Computed values

Crystal; Symmetry; Case; Functional; Remark; Result
Ga3As2Sb; Imm2, #44; -3% (100) biaxial strain, out-of-plane dimension fixed; DFT (PBEsol); -; "energy relative to the unstrained cell 23.75 meV/atom; mean in-plane stress, positive in tension -5.377 GPa"
CdZnSeTe; R3m, #160; under uniaxial strain of +0.5% in the [1-100] direction; Stillinger-Weber (force field); -; "energy relative to the unstrained cell 0.145 meV/atom; uniaxial stress, positive in tension 0.333 GPa"
Li2PdP2O7; Imma, #74; under uniaxial strain of +0.75% in the [100] direction; PET-OMAD-S (machine-learned potential); -; "energy relative to the unstrained cell 0.060 meV/atom; uniaxial stress, positive in tension 0.222 GPa"
ordered W0.5Mo0.5Se2; P-6m2, #187; +3% (0001) biaxial strain; GFN1-xTB (tight binding); -; "energy relative to the unstrained cell 18.41 meV/atom; mean in-plane stress, positive in tension 4.828 GPa"
ordered Sn0.5Ge0.25Si0.25; C2/m, #12; +3% (100) biaxial strain; PET-MAD-S 1.6 (machine-learned potential); -; "energy relative to the unstrained cell 18.13 meV/atom; mean in-plane stress, positive in tension 3.296 GPa"
PtNiSi; F-43m, #216; -3% (110) biaxial strain; SevenNet-0 (machine-learned potential); -; "energy relative to the unstrained cell 15.08 meV/atom; mean in-plane stress, positive in tension -6.241 GPa"
Hf2TiMoN4; R3m, #160; +1.5% (11-20) biaxial strain; PET-OMAD-S (machine-learned potential); -; "energy relative to the unstrained cell 5.570 meV/atom; mean in-plane stress, positive in tension 5.653 GPa"
In2GaAlSe6; R3, #146; under uniaxial strain of +0.75% in the [0001] direction; DFT (PBEsol); -; "energy relative to the unstrained cell 0.327 meV/atom; uniaxial stress, positive in tension 0.645 GPa"
AgLiTaNbO6; R3; -1% uniaxial strain along [0001]; DFT (PBEsol); doubtful: it includes the strain energy of another functional's geometry; energy relative to the unstrained cell -1.179 meV/atom
PtNi5; P2/m; +1.5% uniaxial strain along [010]; MEAM (force field); -; "energy relative to the unstrained cell 2.130 meV/atom; uniaxial stress, positive in tension 3.737 GPa"
SrCuSb; P6_3/mmc, #194; +3% (0001) biaxial strain, out-of-plane dimension fixed; r2SCAN meta-GGA; -; "energy relative to the unstrained cell 21.16 meV/atom; mean in-plane stress, positive in tension 4.133 GPa"
TaCu; C2/m, #12; -1.5% uniaxial deformation along [100], cell otherwise fixed; ADP (force field); doubtful: it relaxed to a cell whose proportions differ from the given one's by over 8%; "energy relative to the unstrained cell 3.413 meV/atom; uniaxial stress, positive in tension -4.523 GPa"